Au3 Ca2 Cu1 Ga4 (P-4m2) by r2SCAN -> elastic stiffness C44 14.7 GPa
FeAgSb6 (C2/m) by r2SCAN -> TC 50 K, mean-field ordering temperature 64 K, TCW 64 K, energy span of the magnon dispersion 74 meV
La2 Mn1 Ni3 P4 (P-4m2) by r2SCAN+SOC -> orbital moment per Mn atom (M ∥ c) 0.006 μ_B, orbital moment μL of Mn for spins parallel to the a axis 0.017 μ_B
Sr3FeSbO7 (I4mm) by r2SCAN+SOC -> anisotropy constant K -0.022 MJ/m³, MCA energy -0.022 meV per magnetic atom
Sc8IrSn2 (C2/m), 193Ir Mössbauer spectrum by r2SCAN -> quadrupolar splitting for Ir 1.80 mm/s, Vzz at the Ir nucleus 11.7 ×10²¹ V/m², asymmetry parameter of the electric field gradient at Ir 0.06
C10H4F2 (P21/c) by r2SCAN+rVV10 -> mean Bader charge on hydrogen atoms 0.15 e
ordered In0.75Al0.25Sb (I-42m), O_Sb by HSE06 -> (+/-) defect level above the top of the valence band 0.50 eV, (+/-) defect level below the bottom of the conduction band 0.33 eV
Al3 Au4 Y1 (P4/mmm) by r2SCAN -> Vzz at the Au nucleus -8.64 ×10²¹ V/m², asymmetry parameter of the electric field gradient at Au 0.32, Au quadrupolar coupling constant CQ (absolute value) 114 MHz, highest pure quadrupole resonance frequency of gold 58.1 MHz